Computed values

4H-carborundum, C-site H, site 2a at 0 0 0.19 by HSE06 hybrid DFT → E(+3/+1) - E_VBM 0.85 eV, E_CBM - E(+3/+1) 2.29 eV, E(0/-1) - E_VBM 2.63 eV, E_CBM - E(0/-1) 0.51 eV
m-hafnium dioxide, Hf-site Nb complexed with interstitial N by HSE06 hybrid DFT (remark: Nb_Hf–N_i(-3) can rearrange into a lower defect; Nb_Hf–N_i can rearrange into a lower defect) → E(-3/-4) - E_VBM 5.11 eV, E_CBM - E(-3/-4) 0.58 eV
Ruddlesden-Popper Ba2SnO4 (I4/mmm), Gd on Ba's site by r2SCAN with HSE06 band edges (remark: 4f levels left out) → E(+1/-1) - E_VBM 4.02 eV, E_CBM - E(+1/-1) 0.35 eV
monoclinic NaPbB₅O₉ (P2₁/c), Na-site vacancy by r2SCAN with HSE06 band edges (remark: further charges may be stable) → E(0/-1) - E_VBM 1.61 eV, E_CBM - E(0/-1) 4.33 eV
monoclinic tritin tetraoxide (P2₁/c), O-site C, site 4e at 0.23 0.68 0.5 by HSE06 hybrid DFT → E(+4/+2) - E_VBM 0.32 eV, E_CBM - E(+4/+2) 2.19 eV, E(+2/+1) - E_VBM 0.50 eV, E_CBM - E(+2/+1) 2.01 eV, E(-1/-2) - E_VBM 2.11 eV, E_CBM - E(-1/-2) 0.39 eV
Y2ZnS4 (Pnma), interstitial Y by HSE06 hybrid DFT (remark: further charges may be stable) → E(+3/+2) - E_VBM 2.16 eV, E_CBM - E(+3/+2) 1.23 eV, E(+2/+1) - E_VBM 2.68 eV, E_CBM - E(+2/+1) 0.71 eV
wurtzite gallium(III) nitride, Ga-site Zn complexed with interstitial Ga by r2SCAN meta-GGA (remark: Zn_Ga–Ga_i(+2) has rearranged away from the named sites; Zn_Ga–Ga_i(0) has rearranged away from the named sites) → E(+2/0) - E_VBM 2.52 eV
orthorhombic Zn₇P₁₀ (Fdd2), interstitial H by HSE06 hybrid DFT → E(+1/-1) - E_VBM 1.55 eV, E_CBM - E(+1/-1) 0.57 eV
stibioclaudetite (SbAsO₃), As-site Ge by HSE06 hybrid DFT → E(+1/-1) - E_VBM 1.97 eV, E_CBM - E(+1/-1) 2.53 eV
TmMoO4F (C2/m), O vacancy, site 8j at 0.21 0.31 0.16 by DD-RSH-CAM (remark: 4f levels left out) → E(+2/+1) - E_VBM 4.35 eV, E_CBM - E(+2/+1) 2.97 eV
Ca2Sb2S5 (P21/c), interstitial H by HSE06 hybrid DFT → E(+1/-1) - E_VBM 1.37 eV, E_CBM - E(+1/-1) 0.77 eV
orthorhombic-I ZrO2 (Pbca), S on O's site, site 8c at 0.13 0.71 0.37 by DD-RSH-CAM (remark: further charges may be stable) → E(+4/+2) - E_VBM 2.42 eV, E_CBM - E(+4/+2) 3.87 eV, E(+2/0) - E_VBM 2.59 eV, E_CBM - E(+2/0) 3.70 eV
triclinic HfZr₃O₈ (P1), interstitial H by r2SCAN with HSE06 band edges → E(+1/-1) - E_VBM 3.88 eV, E_CBM - E(+1/-1) 1.66 eV
cubic scandium(III) oxide, O-site N complexed with interstitial H by r2SCAN meta-GGA → E(+3/0) - E_VBM 0.56 eV, E(0/-2) - E_VBM 3.82 eV
BiCuW2O8 (P-1), O vacancy, site 2i at 0.5 0.73 0.92 by r2SCAN with HSE06 band edges → E(+2/+1) - E_VBM 1.10 eV, E_CBM - E(+2/+1) 1.25 eV, E(+1/0) - E_VBM 1.17 eV, E_CBM - E(+1/0) 1.18 eV, E(0/-1) - E_VBM 1.46 eV, E_CBM - E(0/-1) 0.90 eV
monoclinic Sr₂ZnSbP (P2₁/m), P-site vacancy by DD-RSH-CAM (remark: further charges may be stable) → E(+1/0) - E_VBM 1.10 eV, E_CBM - E(+1/0) 0.03 eV
hexagonal gallium sesquisulfide (P6₁), Ga-site Ni, site 6a at 0.02 0.36 0.66 by HSE06 hybrid DFT (remark: further charges may be stable) → E(+1/-1) - E_VBM 0.56 eV, E_CBM - E(+1/-1) 2.37 eV, E(-1/-2) - E_VBM 2.43 eV, E_CBM - E(-1/-2) 0.50 eV
tetragonal barium triselenide (P-42₁m), Se-site F, site 4e at 0.19 0.69 0.48 by DD-RSH-CAM → E(+1/0) - E_VBM 0.69 eV, E_CBM - E(+1/0) 1.46 eV, E(0/-1) - E_VBM 0.88 eV, E_CBM - E(0/-1) 1.27 eV
diamond cubic Si (Fd-3m), interstitial Si by r2SCAN with HSE06 band edges (remark: further charges may be stable) → E(+2/0) - E_VBM 0.68 eV, E_CBM - E(+2/0) 0.46 eV, E(0/-1) - E_VBM 1.11 eV, E_CBM - E(0/-1) 0.04 eV
B-Ta2O5 (C2/c), O vacancy, site 8f at 0.11 0.45 0.97 by HSE06 hybrid DFT (remark: further charges may be stable) → E(+2/+1) - E_VBM 4.00 eV, E_CBM - E(+2/+1) 0.70 eV, E(+1/0) - E_VBM 4.34 eV, E_CBM - E(+1/0) 0.36 eV
CuPt-ordered Ga₂AsP, As-site C by HSE06 hybrid DFT → E(0/-1) - E_VBM 0.04 eV, E_CBM - E(0/-1) 1.81 eV
wurtzite BP (P63mc), S on P's site by HSE06 hybrid DFT (remark: further charges may be stable) → E(+1/0) - E_VBM 1.65 eV, E_CBM - E(+1/0) 0.06 eV
Cd2ZnSe2S (Cmc21), Zn vacancy by DD-RSH-CAM (remark: further charges may be stable) → E(+4/+3) - E_VBM 0.02 eV, E_CBM - E(+4/+3) 2.56 eV, E(+3/+2) - E_VBM 0.03 eV, E_CBM - E(+3/+2) 2.55 eV, E(+2/0) - E_VBM 0.85 eV, E_CBM - E(+2/0) 1.73 eV
chalcopyrite ZnGeP2 (I-42d), interstitial Ge by HSE06 hybrid DFT → E(+2/0) - E_VBM 0.92 eV, E_CBM - E(+2/0) 0.97 eV, E(0/-1) - E_VBM 1.69 eV, E_CBM - E(0/-1) 0.20 eV, E(-1/-2) - E_VBM 1.70 eV, E_CBM - E(-1/-2) 0.19 eV
tetragonal Zr₃SiO₈ (I-42m), interstitial O by r2SCAN with HSE06 band edges → E(+2/+1) - E_VBM 0.45 eV, E_CBM - E(+2/+1) 5.20 eV, E(+1/0) - E_VBM 1.20 eV, E_CBM - E(+1/0) 4.46 eV, E(0/-2) - E_VBM 2.41 eV, E_CBM - E(0/-2) 3.25 eV
rhombohedral tricalcium tungstate (R-3), Ca-site Sm by HSE06 hybrid DFT (remark: further charges may be stable; 4f levels left out) → E(+1/0) - E_VBM 4.12 eV, E_CBM - E(+1/0) 0.75 eV
tetragonal CdBeTe₂ (I-42d), Te-site vacancy by HSE06 hybrid DFT (remark: further charges may be stable) → E(+2/0) - E_VBM 0.85 eV, E_CBM - E(+2/0) 1.89 eV, E(0/-2) - E_VBM 2.13 eV, E_CBM - E(0/-2) 0.60 eV
rhombohedral CdInAsS (R3m), In-site Mg by r2SCAN+rVV10 with HSE06 band edges → E(0/-1) - E_VBM 0.04 eV, E_CBM - E(0/-1) 0.88 eV
trigonal calcium magnesium nitride (P-3m1), interstitial N by HSE06 hybrid DFT → E(+1/0) - E_VBM 1.45 eV, E_CBM - E(+1/0) 1.81 eV, E(0/-1) - E_VBM 1.87 eV, E_CBM - E(0/-1) 1.39 eV, E(-1/-3) - E_VBM 3.22 eV, E_CBM - E(-1/-3) 0.04 eV
MgGaF5 (C2221), O on F's site, site 4a at 0.66 0 0 by HSE06 hybrid DFT → E(+1/0) - E_VBM 1.73 eV, E_CBM - E(+1/0) 6.61 eV, E(0/-1) - E_VBM 4.41 eV, E_CBM - E(0/-1) 3.93 eV
monoclinic MgCdTe₂ (Cm), Te-site vacancy, site 2a at 0.31 0 0.44 by HSE06 hybrid DFT (remark: further charges may be stable) → E(+2/0) - E_VBM 1.32 eV, E_CBM - E(+2/0) 1.07 eV, E(0/-2) - E_VBM 2.06 eV, E_CBM - E(0/-2) 0.33 eV
monoclinic TiGeO₄ (P2₁/c), interstitial Ge by HSE06 hybrid DFT → E(+4/+3) - E_VBM 2.96 eV, E_CBM - E(+4/+3) 0.26 eV, E(+3/+2) - E_VBM 3.21 eV, E_CBM - E(+3/+2) 0.01 eV